Within MACE-MPA-0 (machine-learned potential), Ga2Ag2SeSTe2 (C2) (+1% biaxial strain in the (001) plane) (remark: without LO-TO splitting) is found to have a highest zone-center phonon frequency of 276 cm-1.